Computed values

| Formula | System | Functional | Remark | Equilibrium defect charge at E_F − E_V = 0, referenced to the 4H-SiC valence band [e] | q at E_F = E_CBM (4H-SiC) [e] |
|---|---|---|---|---|---|
| near-interface H interstitial in nitrided SiO2/4H-SiC on the polar faces | in amorphous SiO2, 0.3 Å from interface 2 (nitrided SiO2 on C-face 4H-SiC(000-1)), bonded to 1 N for q = +1 and 1 C for q = -1 | r2SCAN | one site in one model; shallow levels aren't counted; includes a wider rearrangement of the stack; its rebonding leaves an atom further out short of a bond | 1 | -1 |